Simulation summary

PBEsol gives Rh3 Ru7 in P3m1 (+3% biaxial strain in the (10-10) plane, other dimensions held) a mean distance to the nearest neighbour of 2.661 Å, a shortest distance from Rh to its first shell of neighbours of 2.701 Å and a longest distance from Rh to its first shell of neighbours of 2.812 Å.
PBEsol gives Al1 Ga1 In2 N4 in P3m1 (+1.6% uniaxial strain along [11-20], other dimensions held) a mean distance to the nearest neighbour of 1.980 Å, a shortest distance from Al to its first shell of neighbours of 1.873 Å and a longest distance from Al to its first shell of neighbours of 2.015 Å.
PBE gives Ge1 Ni1 in Pnma (on the lattice of PtGe) a mean distance to the nearest neighbour of 2.457 Å and a mean distance from the Ni site to its 10 nearest neighbours of 2.776 Å.
PBEsol gives Al2 Bi1 O6 Ti1 in R3 (on the lattice of TiBiFe2O6) a mean distance to the nearest neighbour of 1.976 Å and a mean distance from the Al site to its 6 nearest neighbours of 1.998 Å.
PBEsol predicts that SiGe in P3m1 (+2% biaxial strain in the (10-10) plane, other dimensions held) has a mean distance to the nearest neighbour of 2.417 Å, a shortest distance from Si to its first shell of neighbours of 2.391 Å and a longest distance from Si to its first shell of neighbours of 2.448 Å.
PBE+D3(BJ) gives MoAsI in R3m (+2% uniaxial strain along [1-100], other dimensions held) a mean distance to the nearest neighbour of 2.625 Å, a shortest distance from As to its first shell of neighbours of 2.557 Å and a longest distance from As to its first shell of neighbours of 2.570 Å.
PBE predicts that Ga1 In3 P4 in P-4m2 (+1.6% biaxial strain in the (001) plane, other dimensions held) has a mean distance to the nearest neighbour of 2.543 Å, a shortest distance from P to its first shell of neighbours of 2.467 Å and a longest distance from P to its first shell of neighbours of 2.594 Å.
PBE gives O2 Ti1 in P3<sub>2</sub>21 (on the lattice of GeO2) (remark: doubtful) a mean distance to the nearest neighbour of 1.813 Å and a mean distance from the Ti site to its 4 nearest neighbours of 1.817 Å.
PBEsol predicts that Pd1 S2 in Pa-3 (on the lattice of PdSe2) has a mean distance to the nearest neighbour of 2.252 Å and a mean distance from the S site to its 4 nearest neighbours of 2.482 Å.
PBE predicts that Al1 La1 Si1 in I4<sub>1</sub>md (on the lattice of LaAlGe) has a mean distance to the nearest neighbour of 2.751 Å and a mean distance from the Si site to its 3 nearest neighbours of 2.500 Å.
r2SCAN predicts that Bi2 Mg2 Sr1 in P-3m1 (on the lattice of CaMg2Bi2) has a mean distance to the nearest neighbour of 2.986 Å and a mean distance from the Sr site to its 6 nearest neighbours of 3.356 Å.
PBE gives Al1 Ba2 Nb1 O6 in P4/mmm (on the lattice of Pb2AlNbO6) a mean distance to the nearest neighbour of 2.121 Å and a mean distance from the Ba site to its 12 nearest neighbours of 2.814 Å.
PBEsol gives CoAl in P213 (+2.4% shear strain between [110] and [001]) a mean distance to the nearest neighbour of 2.361 Å, a shortest distance from Al to its first shell of neighbours of 2.346 Å and a longest distance from Al to its first shell of neighbours of 2.849 Å.
PBEsol predicts that I1 Mg1 Sc1 Se2 in I-4m2 (+0.75% shear strain between [001] and [100]) has a mean distance to the nearest neighbour of 2.649 Å, a shortest distance from I to its first shell of neighbours of 3.010 Å and a longest distance from I to its first shell of neighbours of 3.016 Å.
PBE predicts that Ba1 O6 Pb1 Zr2 in Pmm2 (-3.6% uniaxial strain along [100], other dimensions held) has a mean distance to the nearest neighbour of 2.173 Å, a shortest distance from O to its first shell of neighbours of 2.007 Å and a longest distance from O to its first shell of neighbours of 2.251 Å.
PBE predicts that GeC in P63mc (on the lattice of SiC) has a mean distance to the nearest neighbour of 1.895 Å and a mean distance from the Ge site to its 4 nearest neighbours of 1.897 Å.